First-principles data

| Compound | System | Method | Remark | E°_red (vs. SHE) [V] |
|---|---|---|---|---|
| single-electron reduction of the [Ce(H3SiO4)(H2O)7]³⁺ complex to [Ce(H3SiO4)(H2O)7]²⁺ in water | ligand, in any protonation state: silicate | ωB97M-V/SMD//B3LYP-D4 with no outer waters and a literature proton hydration energy | this method missed its lab check; the method's mean absolute error on like measurements is 0.49 V | 2.15 |
| electrode reaction [SbOF4(OH)]²⁻ + 2H⁺ + 2e⁻ ⇄ [SbF4(OH)]²⁻ + H2O (aqueous) | - | LC-ωPBE-D3(BJ)/SMD//B3LYP-D4 with no outer waters | the same calculation in ωB97M-V/SMD missed its lab check; the method's mean absolute error on like measurements is 0.44 V | 0.52 |